DFT results

With r2SCAN+rVV10, we obtain for the reaction Si-CH3 + H2O → Si-OH + CH4 of one molecule with one Si-CH3 bond in amorphous SiCN:H dielectric whose H atomic fraction is 39% (represented by Si36N22C28H54) (before reaction, with the molecule adjacent to one 1.87 Å bond selected for low transition-state energy, the Si under attack bound to 2 N and 2 C, the leaving C to 3 H and 1 Si at 109°, 110° and 114° from the bond) (remark: the glass is a bond-switching model) a r(Si_attacked–C_leaving) of 1.86 Å, a distance between the attacked Si and the O of the molecule of 4.70 Å, a distance between the O of the molecule and the transferred H of 0.99 Å and a C···H distance (leaving atom to transferred atom) of 3.89 Å.
Calculations on the reaction Si-CH3 + H2 → Si-H + CH4 of one molecule with one Si-CH3 bond in amorphous organosilicate dielectric (SiCOH) averaging 0.33 methyl groups per silicon atom (simulated as Si30C10O55H30) (reactant complex at a single typical site: bond length 1.83 Å, Si under attack with 3 O and 1 C neighbors, departing C with 3 H and 1 Si neighbors at 109°, 111° and 113° to the bond) with r2SCAN+rVV10 (remark: the glass is a bond-switching model) yield a r(Si_attacked–C_leaving) of 1.83 Å, a distance between the attacked Si and the attacking H of the molecule of 4.09 Å, a d(H_attacking–H_transferred) of 0.75 Å and a C···H distance (leaving atom to transferred atom) of 3.52 Å.
Calculations on the reaction Si-C + H2O → Si-OH + H-C of one molecule with one Si-C bond in amorphous SiC:H dielectric whose H atomic fraction is 42% (represented by Si40C44H60) (at one 1.86 Å bond picked as typical, with the attacked Si bonded to 1 H and 3 C, and the leaving C to 4 Si at angles of 95°, 104° and 109° to the bond, with the molecule beside it, before it reacts) with r2SCAN+rVV10 (remark: the glass is a bond-switching model) yield a r(Si_attacked–C_leaving) of 1.86 Å, a distance between the attacked Si and the O of the molecule of 4.43 Å, a distance between the O of the molecule and the transferred H of 0.97 Å and a C···H distance (leaving atom to transferred atom) of 3.89 Å.
Calculations on the reaction Si-C + NH3 → Si-NH2 + H-C of one molecule with one Si-C bond in Si32C16O48H32 supercell representing OSG (SiCOH) with one CH2 bridge per three oxygen bridges (before reaction, with the molecule adjacent to one 1.86 Å bond selected for low transition-state energy, the Si under attack bound to 2 O and 2 C, the leaving C to 2 H and 2 Si at 105°, 106° and 126° from the bond) with r2SCAN+rVV10 (remark: the glass is a bond-switching model) yield a r(Si_attacked–C_leaving) of 1.86 Å, a distance between the attacked Si and the N of the molecule of 4.93 Å, a distance between the N of the molecule and the transferred H of 1.02 Å and a C···H distance (leaving atom to transferred atom) of 3.65 Å.
With r2SCAN+rVV10, we obtain for the reaction Si-CH3 + H2O → Si-OH + CH4 of one molecule with one Si-CH3 bond in Si27C18O45H54 model of organosilicate glass (SiCOH) with a methyl-to-silicon ratio of 2:3 (before reaction, with the molecule adjacent to one 1.83 Å bond selected for low transition-state energy, the Si under attack bound to 3 O and 1 C, the leaving C to 3 H and 1 Si at 111°, 111° and 111° from the bond) (remark: the glass is a bond-switching model) a r(Si_attacked–C_leaving) of 1.83 Å, a distance between the attacked Si and the O of the molecule of 3.64 Å, a distance between the O of the molecule and the transferred H of 0.97 Å and a C···H distance (leaving atom to transferred atom) of 3.67 Å.
With r2SCAN+rVV10, we obtain for the reaction Si-C + H2O → Si-OH + H-C of one molecule with one Si-C bond in silicon oxycarbide (amorphous, 9 at% C, 0 at% H, model formula Si42C10O64) (at one 1.98 Å bond picked for a low product, with the attacked Si bonded to 3 O and 1 C, and the leaving C to 4 Si at angles of 108°, 108° and 120° to the bond, with the molecule beside it, before it reacts) (remark: the glass is a bond-switching model; other bonds change too) a r(Si_attacked–C_leaving) of 1.98 Å, a distance between the attacked Si and the O of the molecule of 4.92 Å, a distance between the O of the molecule and the transferred H of 0.98 Å and a C···H distance (leaving atom to transferred atom) of 5.19 Å.
With r2SCAN+rVV10, we obtain for the reaction Si-C + H2 → Si-H + H-C of one molecule with one Si-C bond in a-SiBCN (8 at.% H, Si28B24N54C8H10 supercell) (at one 1.82 Å bond picked for a low transition state, with the attacked Si bonded to 3 N and 1 C, and the leaving C to 1 B and 2 Si at angles of 106° and 133° to the bond, with the molecule beside it, before it reacts) (remark: the glass is a bond-switching model; other bonds change too) a r(Si_attacked–C_leaving) of 1.82 Å, a distance between the attacked Si and the attacking H of the molecule of 4.60 Å, a d(H_attacking–H_transferred) of 0.75 Å and a C···H distance (leaving atom to transferred atom) of 3.71 Å.
With r2SCAN+rVV10, we obtain for the reaction Si-C + NH3 → Si-NH2 + H-C of one molecule with one Si-C bond in a-SiOCN (11 at.% H, Si40O40N18C10H14 supercell) (at one 1.98 Å bond picked for a low transition state and for a low product, with the attacked Si bonded to 2 O, 1 N and 1 C, and the leaving C to 2 H and 2 Si at angles of 97°, 109° and 140° to the bond, at the transition state) (remark: the glass is a bond-switching model) a r(Si_attacked–C_leaving) of 2.65 Å, a distance between the attacked Si and the N of the molecule of 1.87 Å, a distance between the N of the molecule and the transferred H of 1.04 Å and a C···H distance (leaving atom to transferred atom) of 2.27 Å.